{"formula": "triclinic C14H10O2", "sg": "P-1", "xc": "r²SCAN+rVV10", "ΔEf [eV/atom]": -0.13}
{"formula": "monoclinic Y4AlSeS2", "sg": "P2/m", "xc": "r²SCAN", "ΔEf [eV/atom]": -1.71}
{"formula": "trigonal LiTlNpCl6", "sg": "P-31c", "xc": "r²SCAN+rVV10", "ΔEf [eV/atom]": -1.97}
{"formula": "orthorhombic GdNi12B6", "sg": "Cmc21", "xc": "r²SCAN", "ΔEf [eV/atom]": -0.40}